Computed values

crystal	space group	case	theory	distance from the Ir atom to its nearest neighbour, N (charge +2) [Å]	displacement of the Ir atom from the lattice site (charge +2) [Å]	distance from the Ir atom to its nearest neighbour, N (charge +1) [Å]	displacement of the Ir atom from the lattice site (charge +1) [Å]	distance from the Ir atom to its nearest neighbour, N (charge 0) [Å]	displacement of the Ir atom from the lattice site (charge 0) [Å]
Al<sub>7</sub>BN<sub>8</sub>	No. 8	B-site Ir, ordered phase of the alloy	DFT-HSE06	1.91	0.31	2.00	0.33	2.08	0.32